formula  space group  case  method  remark  result
interstitial hydrogen near the interface between amorphous SiO2 and amorphous InGaZnO4 in model 2  -  0.2 Å into the amorphous InGaZnO4 from interface 1, bonded to 1 O at charge +1, bonded to 1 In + 1 Zn at charge -1, Fermi level at the VBM of amorphous InGaZnO4, against H2 molecules  HISS  one site in one model; includes a wider rearrangement of the stack; not checked against measurements  formation energy (charge +1) -3.89 eV
elementary reaction Ta(NH)Cl2* + H* → Ta(NH)Cl* + HCl* on ε-TaN(10-11) with N termination  -  -  RPBE//rev-vdW-DF2  a lower path, on which other bonds change too, may exist; the barrier may be far too high, as the path may not begin at the reactant's lowest pose; the saddle is mainly another motion than the bond's breaking; a reactant or product has no intact minimum  activation barrier from the separately adsorbed reactants 3.36 eV
zincblende Si0.5Ge0.5  -  native silicon interstitial, an ordered alloy, charge 0, C1 symmetry, local vibrational mode: the 2nd highest of 4  PBEsol at r²SCAN's lattice  -  harmonic wavenumber (64-site cell, one k-point) 434 cm-1
a-In–Ga–Zn–O with cation ratio In:Ga:Zn = 1:1:2  -  O atom (bonded to 1 In, 1 Ga and 1 Zn at 1.84 to 2.17 Å) (the higher in coupling of 2 such), defect-free, quenched sample 1  LAK on r²SCAN geometries  such values missed their lab check; a learned potential made the glass  quadrupole coupling C_Q of ¹⁷O 5.47 MHz
amorphous SiO2 surface bearing 4.1 OH per square nanometer  -  etch step (*O)3SiF + PF5(g) → (*O)2SiF2 + *OPF4 (PF5 breaking the Si-O back bond), at the Si that starts bonded to F at 1.56, O at 1.61, O at 1.62 and O at 1.63 Å, whose 1.61 Å bond breaks, 1.45 nm² cell  r²SCAN+rVV10  one patch of a glass that a learned potential made; one site of one small amorphous model; the surface is metastable, as it has a lower form; so low a frequency is only rough  lower bound on the transition state's imaginary frequency 47 cm-1
extra oxygen atom in an interstitial position near the boundary between Al2O3 (amorphous) and In2O3(001) (bixbyite)  -  1.9 Å into the amorphous Al2O3 from interface 2, bonded to 2 Al + 1 In at charge +2, bonded to 4 Al at charge -2  TASK  one site in one model; the defect moves or rebonds away from this site; the same calculation in HSE06 missed its lab check  transition level above valence band of bixbyite In2O3 (0/-2) 1.63 eV
a-In–Ga–Zn–O with cation ratio In:Ga:Zn = 5:1:3  -  O atom (bonded to 1 In, 1 Ga and 2 Zn at 1.90 to 2.35 Å), defect-free, quenched sample 1  r2SCAN  such values missed their lab check; a learned potential made the glass  quadrupole coupling C_Q of ¹⁷O -1.98 MHz; field-gradient asymmetry η 0.68
first-order saddle point along the gas-phase silylation pathway from WOCl4 + SiHCl3 to WO(SiCl3)Cl3 + HCl  -  singlet path  ωB97X-D3(BJ)  -  W-Cl distance (breaking bond) 2.64 Å; W-Cl Mayer bond order (breaking bond) 0.53; H-Si distance (breaking bond) 1.74 Å; H-Si Mayer bond order (breaking bond) 0.36; W-Si distance (forming bond) 2.86 Å; W-Si Mayer bond order (forming bond) 0.46
underdense amorphous InGaZnO4 of density 4.75 g/cm³  -  O atom (bonded to 1 In and 2 Ga at 1.86 to 2.14 Å), defect-free, quenched sample 4  HSE06 on r²SCAN geometries  such values missed their lab check; a learned potential made the glass  quadrupole coupling C_Q of ¹⁷O 6.04 MHz
isolated P⁰–Ta⁰ atom pair  -  lowest electronic state found, classical scattering by the repulsive part of the potential, by centre-of-mass energy  scalar-relativistic ωB97M-V  not checked against measurements  momentum-transfer cross section (at 100 eV) 3.99 Å²; momentum-transfer cross section (at 300 eV) 2.46 Å²; momentum-transfer cross section (at 1000 eV) 1.28 Å²; momentum-transfer cross section (at 3000 eV) 0.656 Å²
aluminum  Fm-3m  substitutional Cu on the Al site at the (111) intrinsic stacking fault, relative to its site in the bulk  r²SCAN (VASP)  not checked against measurements  site energy (1.2 Å from the fault's middle, in hexagonal stacking) 0.036 eV; site energy (3.5 Å from the fault's middle, in cubic stacking) 0.052 eV; site energy (5.8 Å from the fault's middle, in cubic stacking) -0.013 eV; site energy (10.4 Å from the fault's middle, in cubic stacking) -0.005 eV
gallium phosphide  F-43m  substitutional Ca on the Ga sublattice at an anti-phase boundary on (110), after sliding sideways from the ideal structure, charge -1, relative to its site in the bulk  HSE06 on r²SCAN geometries (VASP)  not checked against measurements; the reference site may not be converged  site energy (0.9 Å from the fault's middle, beside 3 P and 1 Ga) 0.464 eV; site energy (2.9 Å from the fault's middle, beside 4 P) -0.340 eV